Compound	Case	Theory	Remark	Parent bulk phase energy with the monoclinic (P21/c) bulk set to zero [meV per cation]
c-HfO2 (100) slab in vacuum (Fm-3m, 6 cation layers)	with 1 H2O taken up on each face per 25 Å² cell	r2SCAN+rVV10	not checked against measurements	203.1